Computed values

## Ag3CuF6 (R-3, rhombohedral)
DFT (r2SCAN) results
effective mass of holes in the a–b plane: 41 m₀
effective mass of holes in the c direction: 50 m₀